Calculated properties

## ordered Si$_{1.5}$Sn$_{0.5}$C in P3m1, no. 156
PBE results
density of electronic states g(E) within roughly 0.2 eV on either side of the Fermi level: 0.081 states/eV per atom
isotropic shear modulus μ (Hill approximation): 63.04 GPa
modulus of elasticity (Hill average): 157.1 GPa
C11: 184.8 GPa
C12: 37.18 GPa
C13: 56.63 GPa

## diamond-cubic Ge in Fd-3m, (001) surface, 9.9 Å film, hydrogen-capped
MS2 results
ionization potential (IP): 4.94 eV

## MnGa$_2$S$_4$ (manganese thiogallate) in R3m, no. 160
LDA results
net magnetic moment μ: 0.63 μB per atom

## Y$_2$Sc$_2$AlInN$_6$ in P2/m, no. 10
LDA results
remark: doubtful: it includes the strain energy of another functional's geometry
formation energy per atom: -1.56 eV per atom

## KFeTe$_2$ in C2/c, no. 15, biaxially strained by +3% in the (010) plane
HSE06 results
largest local magnetic moment (spin contribution): 3.556 μB

## CuInSSe in P3m1, (11-20) surface, 6.0 Å film
PBEsol results
surface formation energy: 0.35 J/m2

## Co$_4$HfZrSi$_4$ in Cmmm, no. 65
SevenNet-0 (machine-learned potential) results
bulk elastic modulus: 174 GPa

## rock salt tin monophosphide
r²SCAN results
lattice parameter along the a axis: 5.551 Å
measured: a = 5.536 Å (NaCl type, high-pressure phase quenched to ambient, powder X-ray diffraction)

## W3ZrS8 in P-6m2, Cl substituting for S (site 1 of 4), 1 in 24
optB88-vdW results
density of electronic states g(E) within roughly 0.4 eV on either side of the Fermi level: 0.185 states/eV per atom

## ordered InP$_{0.8}$As$_{0.2}$ in I$\bar{4}$m2, no. 119
PBE results
lattice parameter along the a axis: 4.249 Å
c-axis lattice parameter: 29.98 Å

## ordered NiGe$_{0.5}$Si$_{0.5}$ in P2$_1$, no. 4
PET-OMat-S (machine-learned potential) results
lowest zone-center optical phonon frequency (negative if imaginary): 88.78 cm⁻¹

## ordered Pd$_3$Zn$_{0.5}$Hg$_{0.5}$ in P$\bar{6}$m2, no. 187
PET-OMAD-S (machine-learned potential) results
bulk elastic modulus: 174 GPa

## In5As3Sb2 in I-4m2, (100) surface, 6.7 Å film
LDA results
E$_{vac}$ − E$_{CBM}$: 4.58 eV

## (10$\bar{1}$1) ilmenite sodium niobate surface, 17.7 Å thick
PBE results
remark: doubtful: it includes the strain energy of another functional's geometry
surface formation energy: 0.67 J/m2

## Mg$_2$InSn in Cmmm, no. 65
revPBE+D3(BJ) results
remark: doubtful: the k-mesh, or the interpolation on it, may be too coarse
density of electronic states g(E) within roughly 0.4 eV on either side of the Fermi level: 0.386 states/eV per atom

## HfSSe in P3m1, no. 156, 2D sheet, 5 ML
PBE results
remark: doubtful
ionization potential (IP): 5.99 eV